| formula | space group | theory | ΔEf [eV atom⁻¹] |
|---|---|---|---|
| trigonal AgCoPuCl6 | P-31c, no. 163 | r²SCAN+U | -1.54 |
| monoclinic Sr2UPuN4 | P2/m, no. 10 | r2SCAN meta-GGA | -1.42 |